Computed values

LiOs2AgO6 [R32], boron substituting for oxygen (next to 1 Li and 2 Os), substituted fraction x = 1/24 / PBEsol / cell parameter a: 5.298 angstrom / c-axis lattice parameter: 13.25 angstrom / mean dopant-site bond length (CN = 3): 2.066 angstrom / atomic volume change ΔΩ/Ω0: 1.311 %
2H graphite (carbon), substitutional boron atom (site 1 of 2), substituted fraction x = 1/36 / rev-vdW-DF2 / cell parameter a: 2.477 angstrom / c-axis lattice parameter: 6.624 angstrom / mean dopant-site bond length (CN = 3): 1.482 angstrom / atomic volume change ΔΩ/Ω0: 1.501 %